Formula  Space group  Case  Functional  Remark  Result
tetragonal In₄AlP₄Sb  No. 119  (100) surface plane, film 8.4 angstroms in thickness  GGA-PBEsol  -  mean distance to the nearest neighbour 2.505 Å; distance between the film's outermost nuclei 7.469 Å; shortest distance between two atoms 2.339 Å
rhombohedral Nb₃PdS₆  No. 148  (112̄0) surface plane, film 5.8 angstroms in thickness  r²SCAN  -  mean distance to the nearest neighbour 2.407 Å; distance between the film's outermost nuclei 5.194 Å; shortest distance between two atoms 2.391 Å
VCr₄Al  -  film, in (101) orientation,, thickness ≈ 8 Å, Mn substituted for the outermost Cr  GGA-PBEsol  doubtful  mean distance to the nearest neighbour 2.410 Å; height between the outermost atoms 7.051 Å; distance from a replaced site to the nearest atom of the rest of the film 2.279 Å
monoclinic Ca₅S₄Se  No. 12  (010) surface plane, film 8.0 angstroms in thickness  HSE  -  mean distance to the nearest neighbour 2.740 Å; distance between the film's outermost nuclei 6.443 Å; shortest distance between two atoms 2.709 Å
TiCoNi2Al2  Cmmm  (010) surface, 6.2 Å film  r²SCAN  -  mean distance to the nearest neighbour 2.465 Å; distance between the film's outermost nuclei 4.189 Å; shortest distance between two atoms 2.433 Å
orthorhombic InPd₄Sb₃  No. 44  (010) surface plane, film 16.8 angstroms in thickness  r²SCAN  -  mean distance to the nearest neighbour 2.682 Å; distance between the film's outermost nuclei 16.57 Å; shortest distance between two atoms 2.596 Å
monoclinic Sc₂CrF₈  No. 12  (110) surface plane, film 10.2 angstroms in thickness  HSE  -  mean distance to the nearest neighbour 1.976 Å; distance between the film's outermost nuclei 11.05 Å; shortest distance between two atoms 1.816 Å
trigonal MgScCu₂Ga₂  No. 164  (112̄0) surface plane, film 10.6 angstroms in thickness  r²SCAN  -  mean distance to the nearest neighbour 2.567 Å; distance between the film's outermost nuclei 8.626 Å; shortest distance between two atoms 2.439 Å
orthorhombic InGa₂N₂As  No. 44  (010) surface plane, film 3.6 angstroms in thickness  r²SCAN  -  mean distance to the nearest neighbour 2.007 Å; distance between the film's outermost nuclei 6.231 Å; shortest distance between two atoms 1.860 Å
TlInSe  -  film, in (100) orientation,, about 11 Å thick, orientation given in the ordered crystal's axes, with silver in place of the outermost thallium  GGA-PBEsol  -  mean distance to the nearest neighbour 2.781 Å; height between the outermost atoms 8.984 Å; distance from a replaced site to the nearest atom of the rest of the film 2.577 Å
HfPd2Cu  Pmmn  (100) surface, 6.8 Å film  r²SCAN  -  mean distance to the nearest neighbour 2.697 Å; distance between the film's outermost nuclei 4.530 Å; shortest distance between two atoms 2.677 Å
monoclinic Ba₂GaSnAs  No. 11  (100) surface plane, film 15.0 angstroms in thickness  r²SCAN  -  mean distance to the nearest neighbour 2.793 Å; distance between the film's outermost nuclei 12.92 Å; shortest distance between two atoms 2.388 Å